PdCu$_{4}$Sb (F$\bar{4}$3m), under 4 GPa by DFT-r2SCAN -> density of states within about 0.2 eV of the Fermi energy 0.376 states/eV per atom
Ag$_{2}$ZrCl$_{6}$ (R$\bar{3}$), ε$_{biax}$ = -2% in the (0001) plane by PET-MAD-S 1.6+D3(BJ) (machine-learned potential) (remark: without LO-TO splitting) -> maximum zone-center phonon frequency (no LO-TO splitting) 326 1/cm
W2OF8 (C2/m), +2.4% biaxial strain in the (001) plane by rVV10 -> density of states within about 0.4 eV of the Fermi energy 0.491 states/eV per atom, strain energy 1.175 meV per atom, average of the two in-plane principal stresses (tension taken as positive) 0.479 GPa
Zn$_{4}$TaNbN$_{6}$ (Cm) by DFT-PBEsol -> CBM effective mass 0.73 m0